CsRb3P2I10 in Pmm2, orthorhombic by DD-PBE0 => calculated bandgap 3.08 eV
AgIn8 in I4/mmm, tetragonal, external pressure of 2 GPa by SCAN+rVV10 => density of electronic states g(E) within roughly 0.2 eV on either side of the Fermi level 0.385 states/eV per atom
In3Al3As2Sb4 in P3m1, trigonal by PET-OMAD-S (machine-learned potential) => ΔE_f -0.13 eV per atom
C6H4ClNO2 in P1, triclinic, external pressure of 6 GPa by GLLB-SC => calculated minimum vertical band gap 4.300 eV
Ca2GaSe4 in P21/c, monoclinic by rev-vdW-DF2 (remark: doubtful) => harmonic mean of the directional hole effective masses 3.431 m₀
Ag3SO4F in P-43m, cubic by r²SCAN => lattice constant a 4.988 Å, mass per unit volume 5.868 g cm⁻³, nearest-neighbor distance averaged over all atoms 1.924 Å
Y8C2BiPb3 in Amm2, orthorhombic, +0.8% (001) biaxial strain by HSE12s => density of electronic states g(E) within roughly 0.4 eV on either side of the Fermi level 0.399 states/eV per atom
Cd7BeSeTe7 in R3m, rhombohedral by PBEsol => electron effective mass 0.07 m₀